First-principles data

optB88-vdW run on YbPt3 (space group Pm-3m, cubic), Ir_Pt, 1/24 substitution (remark: doubtful: it includes the strain energy of another functional's geometry) finished: energy of substitution = 0.97 eV
HSE06 run on Ti3TaAl2N2 (space group P3m1, trigonal), S_N (next to 3 Ta and 3 Ti), 1/8 substitution finished: energy of substitution = 3.15 eV
SCAN+rVV10 run on TiHf2NbTe8 (space group P1, triclinic), P_Te (site 8 of 8), 1/16 substitution finished: energy of substitution = 0.16 eV
r2SCAN run on Na2H4BO4Cl (space group P4/nmm), Te substituting for Cl, 1 in 4 finished: energy of substitution = 4.43 eV
BEEF-vdW run on ordered LaAs0.8Sb0.2 (space group Immm, orthorhombic), Ge_As (site 1 of 2), 1/12 substitution finished: energy of substitution = 2.11 eV
PBEsol run on MgIrGe (space group P4/nmm, tetragonal), Cu_Ir, 1/8 substitution finished: energy of substitution = 1.14 eV
r2SCAN run on Nb3S4 (space group P6_3/m, hexagonal), Br_S (6-fold site), 1/16 substitution finished: energy of substitution = 1.76 eV
r²SCAN+rVV10 run on TlBr (thallium bromide) (space group P6_3/mmc, hexagonal), Zn_Tl, 1/18 substitution finished: energy of substitution = 1.80 eV
PET-OMAD-S (machine-learned potential) run on SiSe2 (space group P21/c), Pb substituting for Si (site 2 of 2), 1 in 8 (remark: doubtful: it includes the strain energy of another functional's geometry) finished: energy of substitution = 1.38 eV
MACE-MPA-0 (machine-learned potential) run on chalcopyrite AgAlSe2 (space group I-42d), P substituting for Se, 1 in 16 finished: energy of substitution = 0.95 eV
r2SCAN run on CaCuO2 (space group P4/mmm), Cd substituting for Cu, 1 in 8 finished: energy of substitution = 0.41 eV
PET-MAD-S 1.6 (machine-learned potential) run on Nb2TiSe6, P_Se (next to 1 Nb and 2 Ti) in a sheet, 1/18 substitution finished: energy of substitution = 1.21 eV
HSE06 run on In4P2AsSb (space group I-4, tetragonal), Se_P (site 1 of 2), 1/10 substitution (remark: doubtful: it includes the strain energy of another functional's geometry) finished: energy of substitution = -0.09 eV
HSE06 run on La4Bi3Te (space group I4/mmm, tetragonal), Fe_Bi (site 1 of 2), 1/12 substitution (remark: doubtful: a missing or small moment may come from starting with too little spin, or none) finished: energy of substitution = 5.92 eV
PBEsol run on Mg2Cd2ZnTe5 (space group Cm, monoclinic), Sb_Te (site 1 of 5), 1/15 substitution finished: energy of substitution = 2.12 eV
PBEsol run on ScVO4 (space group C2/c), Ag substituting for V, 1 in 4 (remark: doubtful: two programs disagree under PBEsol) finished: energy of substitution = 11.03 eV
r2SCAN run on tetragonal perovskite lead titanate, Sr_Ti, 1/8 substitution finished: energy of substitution = 5.89 eV
PET-MAD-S 1.6 (machine-learned potential) run on CoSi4 (space group P3_121, trigonal), As_Si (site 2 of 3), 1/24 substitution finished: energy of substitution = 0.30 eV
r²SCAN+rVV10 run on MoOCl4 (molybdenum oxytetrachloride) (space group I4, tetragonal), N_O, 1/4 substitution finished: energy of substitution = 4.33 eV
r2SCAN run on CuGePSe (space group R3m), Bi substituting for Se, 1 in 13 finished: energy of substitution = 2.16 eV
WC run on Hf3Ge3N8 (space group C2), Ga substituting for Ge (site 1 of 2), 1 in 6 (remark: doubtful: it includes the strain energy of another functional's geometry) finished: energy of substitution = 0.28 eV
PBEsol+D3 run on double perovskite MgLa2GeO6, Pb_La, 1/6 substitution (remark: doubtful: it includes the strain energy of another functional's geometry) finished: energy of substitution = 7.25 eV
HSE06 run on Na2SnBr4 (space group Cmmm, orthorhombic), Tl_Sn, 1/4 substitution finished: energy of substitution = 0.54 eV
PBEsol run on CuIn2S2Se2 (space group C2, monoclinic), Br_Se, 1/10 substitution finished: energy of substitution = -0.93 eV